{"formula": "In2AlAs3", "sg": "P63mc", "case": "(10-10) surface, 10.9 Å film", "xc": "HISS", "ionization energy [eV]": 5.54}
{"formula": "CoSeBr", "sg": "No. 59", "case": "freestanding sheet, 1 layer", "xc": "r2SCAN meta-GGA", "work function [eV]": 6.04}
{"formula": "Ba2Au3Sn4Bi", "sg": "P-4m2", "case": "neutral Ba interstitial, 30-atom cell, from the pure elements", "xc": "optB88-vdW", "remark": "doubtful: it includes the strain energy of another functional's geometry", "defect formation energy [eV]": 0.94}
{"formula": "(100)-oriented PdAu2Sn6 surface", "sg": "No. 12", "case": "20.2 Å film", "xc": "r2SCAN meta-GGA", "mean distance to the nearest neighbour [Å]": 2.755, "distance between the film's outermost nuclei [Å]": 19.63, "shortest distance between two atoms [Å]": 2.669}
{"formula": "(001)-oriented ZrTa5Mo6 surface", "sg": "No. 71", "case": "6.8 Å film", "xc": "DFT (PBEsol)", "surface energy [J/m2]": 3.05}
{"formula": "(001)-oriented VGe2O6 surface", "sg": "No. 15", "case": "10.4 Å film", "xc": "DFT (PBEsol)", "mean distance to the nearest neighbour [Å]": 1.745, "distance between the film's outermost nuclei [Å]": 10.73, "shortest distance between two atoms [Å]": 1.650}
{"formula": "RhPtGa4", "sg": "P4/mmm", "case": "neutral Pt-on-Rh antisite, 48-atom cell", "xc": "r2SCAN meta-GGA", "mean outward shift of the defect site's first shell of neighbours [Å]": 0.043, "largest shift of a host atom [Å]": 0.045}
{"formula": "Ta2W2Se7Te", "sg": "No. 6", "case": "neutral point defect Se_{i}, 24-atom cell, from the pure elements", "xc": "r2SCAN meta-GGA", "remark": "doubtful: it includes the strain energy of another functional's geometry", "defect formation energy [eV]": 2.51}
{"formula": "Bi2Sb2SeTe5", "sg": "P2/m", "xc": "rev-vdW-DF2", "energy of mixing from Sb4SeTe5 and Bi4SeTe5 in the P2/m structure [meV/atom]": 3.760}
{"formula": "CaLaSi2", "sg": "No. 63", "xc": "r2SCAN meta-GGA", "lattice constant a [Å]": 4.565, "lattice constant b [Å]": 13.17, "lattice constant c [Å]": 6.620, "density [g/cm³]": 3.925, "mean distance to the nearest neighbour [Å]": 2.768, "shortest distance between two atoms [Å]": 2.412}
{"formula": "MnPdO4", "sg": "No. 12", "case": "neutral point defect Pd_{Mn}, 36-atom cell", "xc": "HSE06 hybrid DFT", "remark": "not the ground state", "calculated widest gap near the Fermi level [eV]": 2.684, "calculated gap between filled and empty levels [eV]": 2.684, "net spin moment of the cell [μB]": 15, "largest spin moment on one atom [μB]": 2.830}
{"formula": "(10-11)-oriented Mg2Sc2Ag3 surface", "sg": "No. 166", "case": "8.1 Å film", "xc": "HSE06 hybrid DFT", "remark": "doubtful: it includes the strain energy of another functional's geometry", "surface energy [J/m2]": 1.08}
{"formula": "Sr2Cu2ZnO2S2", "sg": "I4/mmm", "xc": "MS-PBEl", "calculated smallest direct gap [eV]": 1.268}
{"formula": "MnHg7S8", "sg": "No. 42", "case": "close pair", "xc": "r²SCAN+rVV10", "calculated gap between filled and empty levels [eV]": 0.000}
{"formula": "NiAs-type SnCu", "case": "point defect Si_{Sn}, 1 in 16", "xc": "DFT-LDA", "density of states within about 0.4 eV of the Fermi level [states/eV per atom]": 0.345}
{"formula": "MgZrNi2", "sg": "Amm2", "xc": "DFT (PBEsol)", "transverse speed of sound in a polycrystal [km/s]": 2.462, "elastic Debye temperature [K]": 330.1}